Task: estimate the rev-vdW-DF2 result for Rh(100) slab with a CO adsorbate layer (1.16 nm² cell) (remark: a forced packing, past saturation).
Answer: mean adsorption energy per adsorbate (negative if bound) (15.5 per nm²) -1.43 eV

Task: estimate the optB88-vdW//rev-vdW-DF2 result for an adlayer of chd on Al/Ru-terminated RuAl(110) (1.01 nm² cell, chd: 1,3-cyclohexadiene) (remark: not checked against measurements).
Answer: mean adsorption energy per adsorbate (negative if bound) (1.0 per nm²) -2.00 eV, mean adsorption energy per adsorbate (negative if bound) (2.0 per nm²) -2.06 eV, mean adsorption energy per adsorbate (negative if bound) (3.0 per nm²) -1.63 eV and mean adsorption energy per adsorbate (negative if bound) (3.9 per nm²) -1.24 eV